bare Co(0001), ordered monolayer of the carboxylic acid C11H5F17O2 (R-COOH → RCOO* + ½ H2, R = 1H,1H,2H,2H-perfluorodecyl), 3.17 molecules per nm², 1 per cell by rev-vdW-DF2 (remark: this kind of calculation missed its lab check; such tilts were far too large) → tail tilt angle θ from the surface normal 40 degrees